According to r2SCAN+rVV10, CsRuHBr6 (P-1) has a volume of 29.8 Å3/atom.
At the DFT-r2SCAN level, Sr2Au3In5 (Cmc21) shows a volume of 24.5 Å3/atom.